At the SG4 level, rhombohedral Cu3AuS2 (#155) shows an elastic constant C44 of -0.51 GPa. At the DFT (PBEsol) level, tetragonal Ca3HfTiO7 (#107) (at 4 GPa) shows a mean electron mass of 0.63 electron masses. According to mBEEF, tetragonal BaMgAg (#129) has a density of states within about 0.2 eV of the Fermi level of 0.794 states/eV per atom. As measured, BaAl (phase not stated) has a density of 3.924 g/cm³ (X-ray density). At the DFT (r2SCAN) level, triclinic BaAl (#2) shows a density of 3.781 g/cm³, a mean distance to the nearest neighbour of 3.064 Å, a lattice constant a of 6.499 Å, a lattice constant b of 6.830 Å, a lattice constant c of 7.216 Å and a mean distance from the Al site to its 2 nearest neighbours of 2.645 Å.